DFT results

DFT (PBEsol) predicts that monoclinic In5CsS8 (space group C2/m, monoclinic) has a heat of formation of -0.7 eV atom⁻¹.
PET-OMAD-S (machine-learned potential) predicts that trigonal K2CaSe2 (space group P-3m1, trigonal) has a heat of formation of -1.3 eV atom⁻¹.
vdW-DF2 gives orthorhombic Au3Zr (space group Pmmn, orthorhombic) a heat of formation of -0.5 eV atom⁻¹.
MACE-MPA-0 (machine-learned potential) predicts that triclinic Bi4Rh3CoP4 (space group P1, triclinic) has a heat of formation of -0.3 eV atom⁻¹.